Computed values

r2SCAN+D3(BJ) gives demicheleite-(I) (BiSI) (No. 62) (uniaxially strained by -1.5% along [100]) a directional harmonic mean hole mass ⟨1/mh*⟩⁻¹ of 1.379 m₀, a total energy per atom referenced to zero strain of 0.683 meV per atom and a uniaxial stress σ (positive in tension) of -0.454 GPa.
PBEsol predicts that CaZnSi2O6 clinopyroxene has a directional harmonic mean hole mass ⟨1/mh*⟩⁻¹ of 2.394 m₀.
GFN1-xTB (tight binding) gives Ge3Si7 (No. 8) ((100)-plane biaxial strain: -1%) a directional harmonic mean hole mass ⟨1/mh*⟩⁻¹ of 0.234 m₀, a total energy per atom referenced to zero strain of 2.247 meV per atom and an average in-plane stress (σxx + σyy)/2 (tensile > 0) of -1.608 GPa.
LDA predicts that a sheet of WTe2 has a directional harmonic mean hole mass ⟨1/mh*⟩⁻¹ of 0.428 m₀ and a mean in-plane stiffness (2D Young's modulus) of 99.70 N/m.
r2SCAN gives Ta2O5 (No. 59) (uniaxially strained by -1.5% along [010]) a directional harmonic mean hole mass ⟨1/mh*⟩⁻¹ of 2.210 m₀, a total energy per atom referenced to zero strain of 2.488 meV per atom and a uniaxial stress σ (positive in tension) of -3.858 GPa.
PBEsol gives HfTiSe4 (No. 141) a directional harmonic mean hole mass ⟨1/mh*⟩⁻¹ of 0.797 m₀.
PBE predicts that PbSe2O5 (No. 14) has a directional harmonic mean hole mass ⟨1/mh*⟩⁻¹ of 1.502 m₀.
LDA gives Zn2CdSe3 (Cmc21) (on the lattice of Zn2CdS3) a directional harmonic mean hole mass ⟨1/mh*⟩⁻¹ of 0.259 m₀.
PBE predicts that SiGeN2O (Cc) (+2% uniaxial strain along [100], other dimensions held) (remark: doubtful) has a directional harmonic mean hole mass ⟨1/mh*⟩⁻¹ of 3.485 m₀.
PBEsol gives In6GaP7 (No. 160) a directional harmonic mean hole mass ⟨1/mh*⟩⁻¹ of 0.130 m₀.
PBE predicts that GaAlN2 (No. 156) ((0001)-plane biaxial strain: +1.2%) has a directional harmonic mean hole mass ⟨1/mh*⟩⁻¹ of 0.740 m₀, a total energy per atom referenced to zero strain of 4.063 meV per atom and an average in-plane stress (σxx + σyy)/2 (tensile > 0) of 4.879 GPa.
PBEsol gives Ga5PAs4 (No. 160) a directional harmonic mean hole mass ⟨1/mh*⟩⁻¹ of 0.099 m₀.
r2SCAN gives SrGe6N8 (Imm2) (on the lattice of SrSi6N8) a directional harmonic mean hole mass ⟨1/mh*⟩⁻¹ of 1.204 m₀.
revTPSS predicts that β-GeBr4 (remark: doubtful) has a directional harmonic mean hole mass ⟨1/mh*⟩⁻¹ of 3.261 m₀.
LDA predicts that Zn2SSe (No. 8) (sheared by +1.8% between the [001] and [010] axes) has a directional harmonic mean hole mass ⟨1/mh*⟩⁻¹ of 0.372 m₀, a total energy per atom referenced to zero strain of 0.562 meV per atom and a shearing stress of 0.487 GPa.
PBE predicts that Ba3HfTi2O9 (P4mm) (-3% uniaxial strain along [001]) (remark: doubtful) has a directional harmonic mean hole mass ⟨1/mh*⟩⁻¹ of 1.289 m₀.
PBEsol gives MgZnSSe (No. 156) (under an applied pressure of 6 GPa) a directional harmonic mean hole mass ⟨1/mh*⟩⁻¹ of 0.400 m₀.
rSCAN predicts that 2H-SiC (uniaxially strained by -1% along [0001]) has a directional harmonic mean hole mass ⟨1/mh*⟩⁻¹ of 0.584 m₀. In experiments on unstrained SiC (α, P63mc), the hole mass is 1 m_e (weighted average).
LDA predicts that Ga5ScN6 (No. 146) (keeping the Ga5AlN6 lattice) has a directional harmonic mean hole mass ⟨1/mh*⟩⁻¹ of 0.621 m₀.
MS2 gives MgSn5O6 (P4mm) (+1.6% biaxial strain in the (001) plane, other dimensions held) a directional harmonic mean hole mass ⟨1/mh*⟩⁻¹ of 1.556 m₀.
PBEsol gives ZrO2 (Pca21) (+2% biaxial strain in the (001) plane) a directional harmonic mean hole mass ⟨1/mh*⟩⁻¹ of 1.914 m₀, a total energy per atom referenced to zero strain of 11.65 meV per atom and an average in-plane stress (σxx + σyy)/2 (tensile > 0) of 7.983 GPa.
PBE gives Al3GaAs4 (No. 215) ((111)-plane biaxial strain: +3%) a directional harmonic mean hole mass ⟨1/mh*⟩⁻¹ of 0.154 m₀, a total energy per atom referenced to zero strain of 18.72 meV per atom and an average in-plane stress (σxx + σyy)/2 (tensile > 0) of 4.034 GPa.
PBE gives Al2B3N3P2 (No. 8) a directional harmonic mean hole mass ⟨1/mh*⟩⁻¹ of 0.439 m₀.
revPBE predicts that wurtzite MgTe (No. 186) has a directional harmonic mean hole mass ⟨1/mh*⟩⁻¹ of 0.484 m₀.
PBE predicts that Ge2SiN4 (Cc) (remark: doubtful) has a directional harmonic mean hole mass ⟨1/mh*⟩⁻¹ of 1.337 m₀.
optB88-vdW gives PbSnTi2O6 (P4/mmm) a directional harmonic mean hole mass ⟨1/mh*⟩⁻¹ of 0.414 m₀.
revPBE gives LaCuHf2O6 (No. 123) (remark: doubtful) a directional harmonic mean hole mass ⟨1/mh*⟩⁻¹ of 3.545 m₀.
LDA gives Sn3SiO8 (No. 65) a directional harmonic mean hole mass ⟨1/mh*⟩⁻¹ of 1.525 m₀.
PBE gives CSiO4 (No. 4) (remark: doubtful) a directional harmonic mean hole mass ⟨1/mh*⟩⁻¹ of 3.106 m₀.
LDA predicts that Mg4SnGeSi2O12 (No. 1) has a directional harmonic mean hole mass ⟨1/mh*⟩⁻¹ of 4.149 m₀.
PBE predicts that InGa5N6 (No. 146) has a directional harmonic mean hole mass ⟨1/mh*⟩⁻¹ of 0.364 m₀.
PBEsol gives MgF2 (P6222) (remark: doubtful) a directional harmonic mean hole mass ⟨1/mh*⟩⁻¹ of 8.175 m₀.